Compound & Symmetry & Functional & Average As-site bond length (4 nearest neighbors) [Å] \\
\hline
Ga$_4$In$_3$AlAs$_6$Sb$_2$ & Pm & r2SCAN meta-GGA & 2.567 \\
UCa$_2$As$_2$O$_{10}$ & C2/m & HSE06 hybrid DFT & 1.686 \\
Al$_5$InAs$_5$Sb & Cm & r2SCAN meta-GGA & 2.508 \\
Ga2AlAs3 & Cm & r2SCAN meta-GGA & 2.456 \\
ferric arsenate (FeAsO$_4$) & C2 & DFT (PBEsol) & 1.709 \\
AlGaAs$_2$ & C2/m & r2SCAN meta-GGA & 2.470 \\
Ag$_2$As$_2$S$_7$ & C2/m & r2SCAN meta-GGA & 2.194 \\
In4AlN3As2 & Cm & r2SCAN meta-GGA & 2.564 \\
As3N5 & C2/c & HSE06 hybrid DFT & 1.769 \\
Li2CuAsS4 & Pc & r2SCAN meta-GGA & 2.196 \\